Computed values

TiNb$_2$S$_6$(0001) surface in No. 164 by vdW-DF3-opt2 → work function 6.35 eV